Computed values

compound & space group & system & functional & magnetic moment [Bohr magnetons per atom] \\
\hline
monoclinic Cu8Ti3 intermetallic & C2/m, no. 12 & - & r2SCAN & 0.12 \\
VMo4S4Se6 & P3m1 & - & LDA & 0.00 \\
orthorhombic VTe2 (vanadium telluride) & Pnnm, no. 58 & on the lattice of MnTe2 & v2-sregTM & 0.00 \\
tetragonal Fe4Co3 intermetallic & I4/mmm, no. 139 & at 16 GPa & GAM & 2.36 \\
tetragonal YMn2SnSi (yttrium manganese tin silicide) & I4mm, no. 107 & - & r2SCAN & 0.00 \\
orthorhombic Mn5Co6Si (manganese cobalt silicide) & Immm, no. 71 & - & PBEsol & 1.74 \\
rhombohedral LuCr2AlO6 (lutetium chromium aluminum oxide) & R3, no. 146 & on the lattice of ScCr2AlO6 & r2SCAN & 0.60 \\
triclinic Fe10CoPt intermetallic & P-1, no. 2 & - & r2SCAN & 2.47 \\
monoclinic CoTiRhSe4 (cobalt titanium rhodium selenide) & Cm, no. 8 & - & r2SCAN & 0.29 \\
hexagonal CoPd5 intermetallic & P-62m, no. 189 & spins parallel & BLYP & 0.65 \\
orthorhombic Mn2Fe4CoNi5 intermetallic & Pmm2, no. 25 & -0.5% uniaxial strain along [010] & HSE06 & 2.01 \\
tetragonal Pt8Ni intermetallic & I4/mmm, no. 139 & - & WC & 0.23 \\